Calculated properties

An O atom (bonded to 4 In; 2.48 Å from the defect) at an O vacancy holding one H (charge -1; as H on metal; the missing O was bonded to 3 In; nearest metals In at 1.7 Å, In at 1.9 Å, In at 2.2 Å, In at 3.3 Å and In at 3.7 Å) in amorphous In₂O₃ was studied in LAK on r2SCAN geometries (remark: such values missed their lab check; a learned potential made the glass; the structure isn't a minimum in HSE06; it may ionize in a larger cell; metals trap two of the electrons, and in HSE06 such forms are almost never as stable as charge +1), where its ¹⁷O NMR quadrupolar coupling parameter C_Q equals 0.79 MHz.